First-principles data

## monoclinic Sc2GeTe4 (C2/m), temperature: 300, carriers: electrons, doping: 19
r²SCAN results
mobility of electrons at 300 K by AMSET along the second-best axis: 62 cm²/(V s)
share of polar phonons in the pure crystal's scattering of electrons at 300 K: 98 %
rate at which polar phonons scatter electrons in the pure crystal at 300 K: 63.9 per ps
mobility with 10¹⁹ electrons per cm³ at 300 K by AMSET: 65 cm²/(V s)
conductivity with 10¹⁹ electrons per cm³ at 300 K by AMSET: 105 S/cm
peak power factor with electrons at 300 K by AMSET along the best axis: 17.0 μW/(cm K²)

## quicklime (CaO), temperature: 300, carriers: electrons, doping: 19
r²SCAN results
mobility of electrons at 300 K by AMSET along the second-best axis: 68 cm²/(V s)
share of polar phonons in the pure crystal's scattering of electrons at 300 K: 97 %
rate at which polar phonons scatter electrons in the pure crystal at 300 K: 44.2 per ps
mobility with 10¹⁹ electrons per cm³ at 300 K by AMSET: 70 cm²/(V s)
conductivity with 10¹⁹ electrons per cm³ at 300 K by AMSET: 112 S/cm
peak power factor with electrons at 300 K by AMSET along the best axis: 19.8 μW/(cm K²)

## MgAl2Te4 (I-4), temperature: 300, carriers: electrons, doping: 19
r²SCAN results
mobility of electrons at 300 K by AMSET along the second-best axis: 66 cm²/(V s)
share of polar phonons in the pure crystal's scattering of electrons at 300 K: 94 %
rate at which polar phonons scatter electrons in the pure crystal at 300 K: 34.9 per ps
mobility with 10¹⁹ electrons per cm³ at 300 K by AMSET: 45 cm²/(V s)
conductivity with 10¹⁹ electrons per cm³ at 300 K by AMSET: 71 S/cm
peak power factor with electrons at 300 K by AMSET along the best axis: 13.4 μW/(cm K²)